{"formula": "Br3I2In4Tl", "sg": "Imm2", "xc": "DFT (LDA)", "energy of formation [eV per atom]": -0.86}
{"formula": "ordered In0.5Ga0.5P0.5Sb0.5", "sg": "P2221", "xc": "vdW-DF3-opt2", "energy of formation [eV per atom]": -0.12}
{"formula": "Y2VSbO8", "sg": "I-4m2", "xc": "DFT-r2SCAN", "energy of formation [eV per atom]": -2.87}
{"formula": "Nb2RuTa2", "sg": "I4/mmm", "xc": "DFT-r2SCAN", "energy of formation [eV per atom]": -0.25}
{"formula": "As5B2Ga2In", "sg": "Imm2", "xc": "DFT-r2SCAN", "energy of formation [eV per atom]": -0.13}
{"formula": "AlPt2Y", "sg": "P63/mmc", "xc": "LAK", "remark": "doubtful: it includes the strain energy of another functional's geometry", "energy of formation [eV per atom]": -1.26}
{"formula": "AgAuInZn", "sg": "F-43m", "xc": "r2SCAN+SOC", "energy of formation [eV per atom]": -0.08}
{"formula": "Cd3Zn4Te7", "sg": "R3m", "xc": "PET-OMat-S (machine-learned potential)", "energy of formation [eV per atom]": -0.45}
{"formula": "MgZrIrIn", "sg": "F-43m", "xc": "RPA@r2SCAN", "energy of formation [eV per atom]": -0.54}
{"formula": "Ge2MgSrZn2", "sg": "P-3m1", "xc": "PBEsol+SOC", "remark": "doubtful: it includes the strain energy of another functional's geometry", "energy of formation [eV per atom]": -0.35}
{"formula": "Br2Cl2Cs2InK", "sg": "P2/m", "xc": "DFT-PBEsol", "energy of formation [eV per atom]": -1.62}
{"formula": "AuLu2O2", "sg": "I4/mmm", "xc": "MACE-MPA-0 (machine-learned potential)", "remark": "doubtful: it relaxed to a cell whose proportions differ from the given one's by over 8%", "energy of formation [eV per atom]": -2.77}
{"formula": "RuTi5", "sg": "P4/mmm", "xc": "LDA+SOC", "remark": "doubtful: it includes the strain energy of another functional's geometry", "energy of formation [eV per atom]": -0.20}
{"formula": "BaBrH3Sr", "sg": "C2/m", "xc": "RPA@r2SCAN", "energy of formation [eV per atom]": -1.16}
{"formula": "K2CdThTe3S", "sg": "Pm", "xc": "DFT-PBEsol", "energy of formation [eV per atom]": -1.04}
{"formula": "Au4InLa", "sg": "F-43m", "xc": "DFT (LDA)", "remark": "doubtful: it includes the strain energy of another functional's geometry", "energy of formation [eV per atom]": -0.48}